DFT results

triclinic In3AuO6 (space group #2), at 600 K by DFT (r2SCAN) => lattice thermal conductivity (κ_l) along [100] 4.0 W/mK, κ_L,b 4.2 W/mK, κ_L along c 3.1 W/mK
ScTeS (space group Cmcm) by DFT (r2SCAN) => electron–phonon coupling constant λ 0.32, share of the total EPC constant due to the three lowest-frequency phonon branches 22 %, superconducting critical temperature T_c 0.00 K, superconducting Tc from anisotropic theory 0.00 K, electronic specific heat coefficient γ including electron-phonon enhancement 2.4 mJ/(K² mol of formula units), N_↑(E_F) + N_↓(E_F) 0.25 per eV per atom
arsenopyrite-type FeAsSe, at 600 K by DFT (r2SCAN) => median mean free path of heat carriers 31 nm, median group velocity of heat-carrying phonons 3.3 km/s, median τ of heat-carrying phonons 9.1 ps
tetragonal SnGa2MgN4 (space group #121), mobile holes (h⁺) by HSE06 + SOC => (S²σ/τ)_max at T = 300 K 22 ×10¹⁰ W/(m K² s), (S²σ/τ)_max at T = 600 K 61 ×10¹⁰ W/(m K² s), (S²σ/τ)_max at T = 900 K 97 ×10¹⁰ W/(m K² s)
Sr2MgGe2O7 (space group P-421m) by DFT (r2SCAN) => Fröhlich α for electrons 2.6
orthorhombic Cu2SrGeSe4 (space group #40), mobile holes (h⁺) by r2SCAN + SOC (remark: The undoped crystal's own electrons and holes change the coefficient by 10 μV/K or more up to 10¹⁹ per cm³ at 900 K, and the second set's often at heavier doping and lower temperature too. Those values hang on the gap, and on giving electrons and holes the same relaxation time. r2SCAN usually makes a gap too narrow. HSE06 gives these bands a gap of 1.70 eV) => thermoelectric power (TEP) at 900 K with doping of 1e+18 per cubic centimetre 218 μV K⁻¹, thermoelectric power (TEP) at 900 K with doping of 1e+19 per cubic centimetre 500 μV K⁻¹, thermoelectric power (TEP) at 900 K with doping of 1e+20 per cubic centimetre 317 μV K⁻¹, thermoelectric power (TEP) at 900 K with doping of 1e+21 per cubic centimetre 138 μV K⁻¹
tetragonal AlGaMgTe4 (space group #82), at 600 K by r2SCAN+rVV10 => 100 × F_cubic/F_harmonic at classical thermal displacements 27, four-phonon percentage of the total scattering rate of heat-carrying phonons 15, off-diagonal contribution to lattice thermal conductivity in percent 3
MgF2 (space group I41/amd) by DFT (r2SCAN) => electron–LO-phonon coupling constant α_e 3.27, electron polaron binding energy 237 meV, polaron-renormalized electron effective mass 1.1 m0, Fröhlich electron-phonon coupling parameter for holes 12.2, mean longitudinal optical phonon energy 69 meV
triclinic NiY6Br10 (space group #2) by HSE06 + SOC => largest principal value of the undoped σ/τ tensor at 600 K 0.0025 ×10¹⁸ per Ω m s, largest principal value of the undoped σ/τ tensor at 900 K 0.069 ×10¹⁸ per Ω m s, σ/τ (no doping, second principal direction, T = 600 K) 0.0023 ×10¹⁸ per Ω m s, σ/τ (no doping, second principal direction, T = 900 K) 0.069 ×10¹⁸ per Ω m s, σ_3/τ (undoped, 600 K) 0.0013 ×10¹⁸ per Ω m s, σ_3/τ (undoped, 900 K) 0.035 ×10¹⁸ per Ω m s
tetragonal Fe2La2SrO7 (space group #107) by hybrid DFT (HSE06) => electronic part of the relative permittivity (ε_el) 4.88, refractive index 2.21, n_max − n_min 0.009, normal-incidence reflectivity from ε_∞ 0.142, high-frequency polarizability α_∞ 20.9 Å³ per formula unit
rhombohedral RbTlS2O8 (space group #155) by DFT (r2SCAN) => pressure coefficient dω/dp of the highest optical phonon 11.3 cm-1/GPa, Grueneisen coefficient of the highest-lying vibrational mode 0.21, minimum mode Grüneisen parameter γ_min (ω ≥ 50 cm-1) 0.03, volumetric elastic modulus 24 GPa
Li2ZrF6 (space group P-31m), electrons by r2SCAN + SOC (remark: The electrons are so heavy that they may hop rather than move in bands, which the calculation assumes) => thermoelectric power (TEP) at 900 K with doping of 1e+18 per cubic centimetre -920 μV K⁻¹, thermoelectric power (TEP) at 900 K with doping of 1e+19 per cubic centimetre -722 μV K⁻¹, thermoelectric power (TEP) at 900 K with doping of 1e+20 per cubic centimetre -524 μV K⁻¹, thermoelectric power (TEP) at 900 K with doping of 1e+21 per cubic centimetre -325 μV K⁻¹